Task: estimate the r2SCAN result for Bi3Sc5 (space group Pnma).
Answer: net magnetic moment μ 0.18 Bohr magnetons per atom

Task: estimate the HSE06 result for C10H16AgF6N4P (space group C2/c).
Answer: computed Eg^dir 3.52 eV and computed fundamental gap including spin–orbit effects 3.50 eV

Task: estimate the r2SCAN result for GeNbNi (space group Pnma).
Answer: average Bader volume of Nb 14.3 Å^3, average Bader volume of Ni 12.5 Å^3 and average Bader volume of Ge 15.6 Å^3

Q: What does r2SCAN give for Sr3Zn4Ge4 (space group Immm)?
A: The average volume per atom is 22.4 Å^3/atom.